- gallium mononitride, Mo_i migration, charge state +3, unpaired electrons: 3: hybrid DFT (HSE06) (remark: If the spin changes on the way, to 1 unpaired electrons, the barrier in r2SCAN could be as low as 1.70 eV; If the spin changes on the way, to 1 unpaired electrons, the barrier in HSE06 could be as low as 1.93 eV) E_mig within the (0 0 1) plane 2.05 eV
- monoclinic hafnium(IV) oxide, As_i migration, charge state -1: RPA+ on HSE06's orbitals (remark: this method missed its lab check) E_mig (within the (1 0 0) plane) 1.92 eV
- bulk 2H-tungsten(IV) selenide [P6_3/mmc, no. 194], Ti_i migration, charge state +1, unpaired electrons: 3: hybrid DFT (HSE06) E_mig within the (0 0 1) plane 0.80 eV
- orthorhombic stannous sulfide [Pnma, no. 62], S vacancy diffusion, ion charge: -2, path: the easiest: HSE06 on a learned potential's paths migration energy ΔE_m 0.64 eV
- aluminium arsenide, interstitial vanadium diffusion, charge state 0, unpaired electrons: 5: RPA+ on HSE06's orbitals energy barrier for migration in three dimensions 1.05 eV
- 3C-carborundum [F-43m, no. 216], Be_i migration, charge state +2: hybrid DFT (HSE06) 3D migration energy barrier E_m 2.63 eV
- wurtz-stannite Cu2MgSiSe4, Cu vacancy diffusion, ion charge: 1, path: the easiest: r2SCAN on a learned potential's paths migration energy ΔE_m 0.83 eV
- Al2O3, N migration by the vacancy mechanism, θ-phase, on O's site, paired with a vacancy of O, charge -1: RPA+ on HSE06's orbitals (remark: At the highest saddle the closed shell isn't the lowest electronic state; The program warned of gap_may_close; this method missed its lab check) [0 1 0] migration barrier 4.85 eV
- gallium monophosphide, Ar_i migration, charge state 0: DFT (r2SCAN) 3D migration energy barrier E_m 0.86 eV
- GaAs, Be migration by the interstitial mechanism, zinc-blende, charge +2: RPA+ on r2SCAN's orbitals energy barrier for migration in three dimensions 0.76 eV
- orthorhombic yttrium(III) fluoride [Pnma, no. 62], H_i migration, charge state +1: hybrid DFT (HSE06) E_mig within the (0 1 0) plane 0.41 eV
- rutile titanium(IV) oxide [P4_2/mnm, no. 136], B_i migration, charge state +3: DFT (r2SCAN) [0 0 1] migration barrier 0.67 eV, upper bound on the 3D migration barrier 1.83 eV
- SrCl2, Cl migration by the vacancy mechanism, fluorite-type, charge +1: hybrid DFT (HSE06) hopping barrier ΔE_m for the shortest site-to-site jump (3.50 Å) 0.19 eV
- zinc blende ZnS, Na_i migration, charge state +1: DFT (r2SCAN) (remark: this method missed its lab check) energy barrier for migration in three dimensions 0.98 eV
- Sc2O3, C migration by the interstitial mechanism, bixbyite, charge -2: RPA+ on r2SCAN's orbitals (remark: this method missed its lab check) energy barrier for migration in three dimensions 1.73 eV
- tetragonal zirconium(IV) oxide [P4_2/nmc, no. 137], migration of the F_O–V_O pair, charge state +1: hybrid DFT (HSE06) (remark: At the highest saddle the closed shell isn't the lowest electronic state) E_mig within the (0 0 1) plane 1.90 eV, highest saddle-point energy for solute jumps 1.97 eV
- α-beryllium monoxide, Be_i migration, ion charge: 2, path: the easiest: r2SCAN on a learned potential's paths migration energy ΔE_m 0.35 eV
- zinc monoselenide, Ru_i migration, charge state +2: RPA+ on HSE06's orbitals (remark: The program warned of excitonic_instability at the lowest form or on the highest hop, so an electronic state may not be the lowest; At the highest saddle the closed shell isn't the lowest electronic state; If the spin changes on the way, to 2 unpaired electrons, the barrier in r2SCAN in the smaller cell could be as low as 1.50 eV; If the spin changes on the way, to 4 unpaired electrons, the barrier in r2SCAN could be as low as 1.34 eV; this method missed its lab check) energy barrier for migration in three dimensions 2.49 eV
- bixbyite diindium trioxide [Ia-3, no. 206], migration of the B_In–V_In pair, charge state -3: hybrid DFT (HSE06) 3D migration energy barrier E_m 2.22 eV, highest saddle-point energy for solute jumps 2.16 eV
- Ca5(BO3)3F [Cm, no. 8], Ca vacancy diffusion, ion charge: 2, path: the easiest: HSE06 on a learned potential's paths migration energy ΔE_m 0.86 eV
- ordered zinc blende In0.5Ga0.5As [P-4m2, no. 115], Ru_i migration, charge state +1, unpaired electrons: 1: DFT (r2SCAN) (remark: The search reached its limit of time before it had tried every likely hop, so a lower path is likelier than usual) E_mig within the (0 0 1) plane 0.48 eV
- SiGe [F-43m], Ni migration by the interstitial mechanism, ordered zinc-blende, charge 0: hybrid DFT (HSE06) 3D migration energy barrier E_m 0.39 eV
- zinc blende boron nitride [F-43m, no. 216], Ag_i migration, charge state 0, unpaired electrons: 1: hybrid DFT (HSE06) 3D migration energy barrier E_m 2.79 eV
- ZrSiO4 [I41/amd], F migration by the interstitial mechanism, zircon-type, charge +1: hybrid DFT (HSE06) (remark: At the highest saddle the closed shell isn't the lowest electronic state) [0 1 0] migration barrier 2.33 eV
- rhombohedral yttrium oxide fluoride [R-3m, no. 166], Be_i migration, charge state +2: DFT (r2SCAN) E_mig within the (0 0 1) plane 0.78 eV, upper bound on the 3D migration barrier 1.31 eV
- SnO2, Ar migration by the interstitial mechanism, rutile, charge 0: DFT (r2SCAN) (remark: this method missed its lab check) [0 0 1] migration barrier 0.24 eV
- ZnO [P63mc], Li migration by the interstitial mechanism, wurtzite, charge +1: DFT (r2SCAN) [0 0 1] migration barrier 0.64 eV, upper bound on the 3D migration barrier 0.77 eV
- AlN [P63mc], Y migration by the vacancy mechanism, wurtzite, on Al's site, paired with a vacancy of Al, charge -3: hybrid DFT (HSE06) E_mig within the (0 0 1) plane 2.88 eV, highest saddle-point energy for solute jumps 0.66 eV
- CaS, Ca migration by the vacancy mechanism, rock-salt, charge -2: RPA+ on r2SCAN's orbitals (remark: not checked against measurements) hopping barrier ΔE_m for the shortest site-to-site jump (4.03 Å) 1.96 eV
- β-trisilicon tetranitride, Al_i migration, charge state +1: RPA+ on HSE06's orbitals (remark: this method missed its lab check) [0 0 1] migration barrier 0.43 eV
- bulk 2H-moly disulfide, N_i migration, charge state 0, unpaired electrons: 1: RPA+ on r2SCAN's orbitals (remark: The program warned of lost_moment; this method missed its lab check) E_mig (within the (0 0 1) plane) 2.46 eV
- CsCl-type caesium bromide, Cs vacancy diffusion, charge state -1: CCSD(T) embedded in RPA+ (remark: not checked against measurements) hopping barrier ΔE_m for the shortest site-to-site jump (4.33 Å) 0.39 eV